First-principles data

beta-Si₃N₄ (space group P6₃/m), v_N center, charge 0, spin 1/2, on the N site with 3 Si at a mean 1.73 Å, about Cs symmetry, nucleus: N with 3 Si at 1.73 Å, 4.37 Å from the atom with the most spin, mean of 2 alike; HSE06 hybrid DFT; isotropic ¹⁴N hfcc 2.15 MHz; b(¹⁴N) in A∥ = a + 2b 0.26 MHz; ¹⁴N NQCC -2.35 MHz; asymmetry parameter of the electric-field-gradient (EFG) tensor 0.11; spin-up minus spin-down electron count in the atom's Voronoi cell 0.005 electrons; s contribution to the site's PAW-sphere spin magnetisation 0.001 electrons
Ga1 N1, (v_Ga + Hᵢ) complex, charge -1, spin 1/2, about C1 symmetry, nucleus: N with 3 Ga at 1.93 to 1.94 Å, with the most spin; DD-PBE0 on HSE06 geometries; isotropic ¹⁴N hfcc 32.5 MHz; b(¹⁴N) in A∥ = a + 2b 37.1 MHz; ¹⁴N NQCC 3.97 MHz; spin-up minus spin-down electron count in the atom's Voronoi cell 0.805 electrons